{"formula": "monoclinic scandium aluminate (ScAlO₃)", "sg": "Cm", "xc": "r2SCAN+rVV10", "remark": "doubtful: it includes the strain energy of another functional's geometry", "formation enthalpy [eV atom⁻¹]": -3.52}
{"formula": "SbBN2", "sg": "C2/m", "xc": "rev-vdW-DF2", "formation enthalpy [eV atom⁻¹]": -0.15}